Calculated properties

HSE06 ΔSCF run on SiO2 on Si0.75Ge0.25(001) biaxially strained to the Si lattice constant, Si atom (bonded to 4 Si at 2.34 to 2.63 Å; 2.1 Å from the defect's centre; 3.5 Å into the Si0.75Ge0.25 from the interface) at a Ge vacancy (charge 0; 2.1 Å into the Si0.75Ge0.25 from the interface) in a stack (remark: atoms' shifts narrowly missed their lab check; one small model of the interface; the alloy is an ordered stand-in; the frozen core made Si's shifts 12% too large in test molecules) finished: Si 2p core-level shift relative to the mean binding energy inside defect-free Si0.75Ge0.25 = -0.43 eV
r2SCAN ΔSCF on r2SCAN+rVV10 geometries run on bare AlN (10-10) substrate, Ta atom (bonded to 5 Cl, and to 2 N of the surface) of intact adsorbed TaCl5, coverage 1.08 per nm² (remark: its lab check passed, but had no case like this; partly dissociated, with a bond stretched by over 18%; its calibration, in a metal, may not carry over; at best metastable, as a reacted form is lower; less sure, as electrons probably drifted into a level that the hole pulls down; less sure for a transition metal in a compound) finished: BE(Ta 4f7/2) relative to E_vac of the surface prior to adsorption (single-line experimental calibration) = 31.39 eV
HSE06 on r2SCAN geometries run on amorphous In-Ga-Zn oxide (In:Ga:Zn = 3:2:1), O atom (bonded to 3 In and 1 Zn; 3.17 Å from the defect) at an O vacancy (charge +2; the missing O was bonded to 2 In and 1 Ga; nearest metals Ga at 2.1 Å, In at 2.4 Å, In at 2.4 Å, In at 3.5 Å and Ga at 3.7 Å) (remark: such values missed their lab check; a learned potential made the glass) finished: ¹⁷O quadrupole coupling constant (C_Q) = -3.72 MHz
r2SCAN with HSE06 band edges run on PbZrO3 (Pbam), Cr on Zr's site (remark: a charge may not be stable; such peaks were too low in GaN; this method missed its lab check on levels) finished: luminescence band maximum for radiative capture of an electron by the defect with charge 0 = 1.60 eV
HISS run on 4H-SiC (P63mc), As on Si's site next to Cl on C's site, on the hexagonal site of C and the hexagonal site of Si, net spin 1 μB at charge +1 and 0 μB at charge 0 (remark: depends on the cell's size; from an extrapolated curve; such barriers missed their lab check, and real ones can be far lower) finished: classical hole trapping barrier from configuration-coordinate potential energy curves, defect charge 0 before capture = 2.39 eV
RPBE on rescaled r2SCAN geometries run on Ru2Al3 (I4/mmm, #139), free-standing 2.86 nm thick (001) film, 20 atomic layers, both faces Al-terminated and cut 1.26 Å above the next Ru layer, 300 K, current along [110] (remark: not checked against measurements) finished: conductance per unit width in the ballistic limit (Fermi energy shifted by -0.2 eV) = 21.8 G₀/nm, conductance per unit width in the ballistic limit (Fermi energy shifted by -0.1 eV) = 19.6 G₀/nm, conductance per unit width in the ballistic limit (Fermi energy shifted by +0.1 eV) = 16.7 G₀/nm, conductance per unit width in the ballistic limit (Fermi energy shifted by +0.2 eV) = 15.4 G₀/nm
PBEsol on r2SCAN+rVV10 geometries run on Ta in place of Hf paired with N in place of O at the 180° domain wall on (100) in polar orthorhombic (Pca21) HfO2, with the tetragonal pattern reversed and the polar layers in register, charge 0, defect at (0, 0, 0) and (0.25, -0.25, 0.25) of the non-polar parent's cell, 3-fold O site, one defect per 51 Å² of wall, wall moving with oxygen crossing the cation plane (remark: not checked against measurements) finished: total barrier to moving the same area of domain wall with no defect present = 0.103 eV
DFT-HSE06 run on polar orthorhombic hafnium dioxide (Pca21, #29), aluminum–yttrium complex (AlHf–YHf), charge -1, spin 1/2, about C1 symmetry, nucleus: Hf with 7 O at 2.02 to 2.29 Å, 2.29 Å from the atom with the most spin (remark: this charge is never the stable one; the electron may be partly the host's own) finished: Voronoi spin population of the atom = -0.007 electrons, d-projected spin magnetization within the atom's PAW sphere = -0.006 electrons
DFT-r2SCAN run on O vacancy with one H inside, in amorphous GaZnO (cation ratio Ga:Zn = 5:1), mean over sites, Fermi level at the conduction band minimum, against ½O2 and ½H2 (remark: a learned potential made the glass; not checked against measurements; at some sites another trap is over 1 eV lower) finished: energy required to form the defect in charge state -1 = 4.64 eV
DFT-r2SCAN run on cubic strontium titanium oxide, strontium-site manganese (MnSr) finished: Q_Bader(Mn), q = +2 = 1.93 e, Q_Bader(Mn), q = +1 = 1.75 e, Q_Bader(Mn), q = 0 = 1.51 e
DFT-r2SCAN run on IrSi (Pnma), S migration by the interstitial mechanism, on the way S takes a site of Si and pushes that atom out, at the highest saddle for diffusion in three dimensions, S next to 2 Si and 3 Ir finished: shortest S-Si interatomic distance = 2.09 Å, shortest S-Ir interatomic distance = 2.22 Å, S offset from the nearest ideal Ir position = 1.64 Å, S jump distance = 2.12 Å
DFT-r2SCAN run on initially bare Al(110), then modified (added F: 8.9 per nm²), recoil ejection of AlF from the surface, kick along the outward normal to the group AlF as a whole, which has 4 Al-F and 1 Al-Al bonds to the surface and whose Al lies 1.43 Å below the highest atom, 0.90 nm² cell at 0 K finished: pre-kick mean Al-F bond length to the surface = 1.81 Å, length of its Al-Al bond to the surface (before the kick) = 2.87 Å, initial Al-F bond length within the group = 1.63 Å, net Bader charge on the group before the kick = 1.70 e, pre-kick Bader charge of the kicked Al = 2.53 e, mean Bader charge ⟨q_Al⟩ of its bonding partners before the recoil = 2.53 e